First-principles data

Calculations on SnSi (space group Pmma, orthorhombic) with MACE-MPA-0 (machine-learned potential) yield a V/N of 27 Å^3/atom.
With DFT (PBE), we obtain for Ni5Te8 (space group P-3m1, trigonal) (biaxial ε∥ = +1.6%, (11-20) plane) a density of states N(E) averaged over approximately EF ± 0.4 eV of 0.616 states/eV per atom, an E_strain of 3.187 meV per atom and an average of the two in-plane principal stresses (tension taken as positive) of 1.474 GPa.